oxygen vacancy (V_O) close to the interface between amorphous ZrO2 and amorphous Al2O3, 5.4 Å into the amorphous ZrO2 from interface 1, at a site bonded to 3 Zr
functional: HSE06
remark: one site in one model; a metastable level; this method missed its lab check; includes rebonding
Franck–Condon (vertical) transition level from charge +1 to 0, above Ev of a-ZrO2: 5.01 eV
E_rel (q: +1 → 0, after the vertical transition): 1.00 eV
Franck–Condon (vertical) transition level from charge 0 to +1, above Ev of a-ZrO2: 3.19 eV
E_rel (q: 0 → +1, after the vertical transition): 0.82 eV
mass-weighted displacement ΔQ between charge states +1 and 0: 13.5 amu^½ Å